C₃Mo₈P [#89] was studied in r2SCAN meta-GGA, where its cell volume per atom equals 12.4 Å³ per atom. Al [#139] was studied in r2SCAN meta-GGA (remark: doubtful), where its density of electronic states g(E) within roughly 0.4 eV on either side of the Fermi level equals 0.345 states/eV per atom. C₄Mo₃W [#31] was studied in r2SCAN meta-GGA, where its lattice parameter along the a axis equals 2.911 Å, its lattice parameter b equals 11.29 Å and its lattice parameter c equals 5.043 Å. The (112̄0) surface plane of Hf₂S [#164] (5.1 Å thick film) was studied in HISS+SOC, where its E_vac − EF equals 3.49 eV. Al₅Ni₃Ru₂ [#65] was studied in revTPSS (remark: doubtful: it includes the strain energy of another functional's geometry), where its E_form equals -0.67 eV/atom. CoGe₄Ni [#69] was studied in DFT (PBEsol), where its density of electronic states g(E) within roughly 0.4 eV on either side of the Fermi level equals 0.393 states/eV per atom. Within rMS-RPBEl, AuBaIn₃ [#42] is found to have a density of electronic states g(E) within roughly 0.4 eV on either side of the Fermi level of 0.421 states/eV per atom. The (101) surface plane of B₂C₂Y [#140] (6.4 Å thick film) was studied in r2SCAN meta-GGA, where its nearest-neighbor distance averaged over all atoms equals 1.694 Å, its slab thickness between the outermost nuclei equals 4.954 Å and its closest atom–atom distance equals 1.413 Å. Within PET-OMat-S (machine-learned potential), the (010) surface plane of Li₅N₄Re [#59] (6.7 Å thick film) is found to have an E_surf of 0.87 J/m^2. Ca substituting for Ba in BaHSI [P63mc] (1 in 8) was studied in RS-DDH, where its calculated largest energy gap near the Fermi level equals 5.684 eV and its calculated energy of the lowest unoccupied state relative to the highest occupied state equals 5.684 eV. Within r2SCAN meta-GGA, the (100) surface plane of AlAsGaN [#31] (8.7 Å thick film) is found to have an ionization potential (IP) of 5.30 eV. WPt4 [I4/m] was studied in r2SCAN meta-GGA, where its cell volume per atom equals 15.3 Å³ per atom. A (100) film of NbIr2Cu (about 8 Å thick ({110} on the underlying tetragonal axes), with Ag for the outermost Cu) was studied in DFT (PBEsol), where its E_vac − EF equals 4.73 eV. Cs2PbBr4 [C2/m] was studied in r2SCAN meta-GGA, where its E_form equals -1.75 eV/atom. A neutral hydrogen interstitial defect in WC-type SeZr [#187] (54-site supercell, μ_Se at the Se-rich limit) was studied in DFT (PBEsol), where its formation enthalpy equals -0.34 eV. Within TM, NiAs-type ScTe is found to have a density of electronic states g(E) within roughly 0.4 eV on either side of the Fermi level of 0.780 states/eV per atom. Within r2SCAN meta-GGA, the (0001) surface plane of ilmenite-type O₃SnZn [#148] (18.7 Å thick film) is found to have an ionization potential (IP) of 7.04 eV. The (112̄0) surface plane of IORb₃ [#194] (15.4 Å thick film) was studied in MS-PBEl, where its ionization potential (IP) equals 1.59 eV. Within HSEsol, the (100) surface plane of Ce₂PbPd₂ [#127] (11.7 Å thick film) is found to have an E_vac − EF of 2.82 eV. Within DFT-LDA, strontium replacing barium in BaPdTe [#194] (1 in every 8 substituted) (remark: doubtful: it includes the strain energy of another functional's geometry) is found to have a ΔE_sub of 0.20 eV. Within DFT (PBEsol), a neutral phosphorus vacancy (site 2 of 5) in Al₃Ga₃P₅Sb [#8] (relative to the pure elements, supercell of 36 atoms) is found to have a formation enthalpy of 3.80 eV. The (112̄0) surface plane of BaCaS₂ [#194] (4.2 Å thick film) was studied in DFT-LDA, where its EA equals 1.14 eV. Within r2SCAN meta-GGA, gallium replacing aluminum in AlH₆IO₄ [#15] (1 in every 4 substituted) (remark: doubtful) is found to have a lattice parameter b of 13.87 Å. The (010) surface plane of Br₅P [#57] (8.8 Å thick film) was studied in PBEsol+D3 (remark: doubtful: it includes the strain energy of another functional's geometry), where its E_surf equals 0.10 J/m^2. The (100) surface plane of CaK₂S₄Sn₂ [#12] (13.0 Å thick film) was studied in HSE06 hybrid DFT, where its E_surf equals 0.25 J/m^2. Bismuth replacing tellurium in Cd₃SSeTe [#9] (1 in every 6 substituted) was studied in DFT (PBEsol) (remark: doubtful), where its net spin magnetic moment per cell equals 0.280 μB and its maximum spin magnetic moment on a single atom equals 0.070 μB. AgGaO₈SSe [#8] was studied in SevenNet-l3i5 (machine-learned potential) (remark: doubtful: the cell and its end members may not have kept one structure), where its mixing enthalpy with respect to C2/m AgGaSe₂O₈ and C2/m AgGaS₂O₈ equals 5.501 meV/atom. Within rev-vdW-DF2, a neutral aluminum vacancy in Al₂CoTa [#123] (relative to the pure elements, supercell of 32 atoms) (remark: doubtful: it includes the strain energy of another functional's geometry) is found to have a formation enthalpy of 3.08 eV. Sr substituting for K in K3NaFeCl6 [R-3c] (1 in 12) was studied in HSE06 hybrid DFT (remark: doubtful: the cells may differ in a second way, such as a distortion that only some of them made, so their differences needn't come from the stated change), where its calculated largest energy gap near the Fermi level equals 1.889 eV. Within HSE06 hybrid DFT, Ni₃Ta [#194] (remark: doubtful: it includes the strain energy of another functional's geometry) is found to have an E_form of -0.27 eV/atom. Within r2SCAN+SOC, In substituting for Pd (site 1 of 3) in Ca2Pd4ZnGe3 [P-4m2] (1 in 16) (remark: doubtful: it includes the strain energy of another functional's geometry) is found to have a ΔE_sub of 0.98 eV. Within r2SCAN meta-GGA, a neutral nitrogen interstitial defect in GaHfRh₂ [#123] (relative to the pure elements, supercell of 32 atoms) is found to have a formation enthalpy of 0.37 eV.